[ωB97M-V//ωB97X-D3(BJ)] gas-phase dissociative electron attachment e⁻ + GeCl3(StBu) → GeCl3 + StBu⁻ (remark: not checked against measurements): thermochemical threshold energy at 0 K = 1.03 eV
[r²SCAN-D4//ωB97X-D3(BJ)] gas-phase DI process e⁻ + CoCl(NH₂) → 2e⁻ + CoCl⁺ + NH₂ (remark: not checked against measurements; an electronic state is unsure): thermochemical threshold energy at 0 K = 12.10 eV
[ωB97M-V//ωB97X-D3(BJ)] ionizing electron–Rh(PH₃) collision yielding PH₃⁺ + Rh + 2e in the gas phase (remark: not checked against measurements; a ground state's spin is unsure; an atom's spin-orbit lowering may be too small): thermochemical threshold energy at 0 K = 11.75 eV
[CCSD(T)//ωB97X-D3(BJ)] dissociative attachment process e + PtI₃ → I + PtI₂⁻ in the gas phase (remark: not checked against measurements; includes a large, rough spin-orbit shift): thermochemical threshold energy at 0 K = -2.30 eV
[CCSD(T)//ωB97X-D3(BJ)] gas-phase dissociative ionization e⁻ + InCl(OiPr) → In(OiPr) + Cl⁺ + 2 e⁻ (remark: not checked against measurements): thermochemical threshold energy at 0 K = 14.85 eV
[PBE0-D3(BJ)//ωB97X-D3(BJ)] gas-phase DI process e⁻ + Si(NH₂)₃ → 2e⁻ + Si(NH₂)₂⁺ + NH₂ (remark: not checked against measurements): thermochemical threshold energy at 0 K = 10.56 eV
[CCSD(T)//ωB97X-D3(BJ)] electron-impact ion-pair formation of Au⁺ and O⁻ from gas-phase AuO (remark: not checked against measurements; includes a large, rough spin-orbit shift): thermochemical threshold energy at 0 K = 9.95 eV
[ωB97M-V//ωB97X-D3(BJ)] gas-phase ion-pair production with cation rearrangement (e⁻ + Hf(SiCl₃)Cl₃ → Hf(SiCl₃)Cl₂⁺ + Cl⁻ + e⁻) (remark: not checked against measurements): thermochemical threshold energy at 0 K = 7.89 eV
[PBE0-D3(BJ)//ωB97X-D3(BJ)] the gas-phase dissociative electron attachment e⁻ + SiMe2(OSiMe3)2 → (CH3)3SiOSi(CH3)OSi(CH3)3 + CH3⁻, parent molecule: octamethyltrisiloxane (remark: not checked against measurements): thermochemical threshold energy at 0 K = 3.99 eV
[PBE0-D3(BJ)//ωB97X-D3(BJ)] gas-phase electron-impact dissociative ionization Ru(O₂CH)₂ + e⁻ → O₂CH⁺ (rearranged) + Ru(O₂CH) + 2e⁻ (remark: not checked against measurements): thermochemical threshold energy at 0 K = 12.03 eV
[ωB97M-V//ωB97X-D3(BJ)] gas-phase dissociative electron attachment e⁻ + CuCl(C2Me2) → Cu(C2Me2) + Cl⁻, C2Me2: 2-butyne (remark: not checked against measurements): thermochemical threshold energy at 0 K = 1.49 eV
[CCSD(T)//ωB97X-D3(BJ)] gas-phase dissociative ionization e⁻ + V(OMe) → V⁺ + OCH3 + 2 e⁻ (remark: not checked against measurements): thermochemical threshold energy at 0 K = 10.74 eV